Compound; System; Theory; Remark; Result
adlayer of acac on Al-terminated Ni₂Al₃(10-11); 1.21 nm² cell, acac: acetylacetonate; rev-vdW-DF2; "not checked against measurements; a forced packing, past saturation"; mean formation energy per adsorbate (4.1 per nm², against CH4(g), H2O(g) and H2(g)) 3.24 eV
NH/Ir(100); 1.19 nm² surface supercell; optB88-vdW//rev-vdW-DF2; -; "mean formation energy per adsorbate (0.8 per nm², against NH3(g) and H2(g)) -0.25 eV; mean formation energy per adsorbate (3.4 per nm², against NH3(g) and H2(g)) -0.22 eV; mean formation energy per adsorbate (5.0 per nm², against NH3(g) and H2(g)) -0.03 eV; mean formation energy per adsorbate (6.7 per nm², against NH3(g) and H2(g)) 0.06 eV; mean formation energy per adsorbate (8.4 per nm², against NH3(g) and H2(g)) 0.10 eV; mean formation energy per adsorbate (10.1 per nm², against NH3(g) and H2(g)) 0.15 eV"
P adlayer on the Al-terminated NiAl(100) surface; 1.0 nm² surface supercell; rev-vdW-DF2; not checked against measurements; "mean formation energy per adsorbate (1.0 per nm², against PH3(g) and H2(g)) -2.01 eV; mean formation energy per adsorbate (4.0 per nm², against PH3(g) and H2(g)) -1.71 eV; mean formation energy per adsorbate (6.0 per nm², against PH3(g) and H2(g)) -1.36 eV; mean formation energy per adsorbate (10.0 per nm², against PH3(g) and H2(g)) -0.93 eV; mean formation energy per adsorbate (12.1 per nm², against PH3(g) and H2(g)) -0.81 eV; mean formation energy per adsorbate (13.1 per nm², against PH3(g) and H2(g)) -0.73 eV"
adlayer of Cp on Mo/Si-terminated tetragonal MoSi2(110); 1.61 nm² surface supercell; r2SCAN+rVV10//rev-vdW-DF2; not checked against measurements; "mean formation energy per adsorbate (0.6 per nm², against CH4(g) and H2(g)) 5.64 eV; mean formation energy per adsorbate (1.2 per nm², against CH4(g) and H2(g)) 5.66 eV; mean formation energy per adsorbate (1.9 per nm², against CH4(g) and H2(g)) 5.75 eV; mean formation energy per adsorbate (2.5 per nm², against CH4(g) and H2(g)) 5.79 eV; mean formation energy per adsorbate (3.1 per nm², against CH4(g) and H2(g)) 5.93 eV; mean formation energy per adsorbate (3.7 per nm², against CH4(g) and H2(g)) 6.13 eV"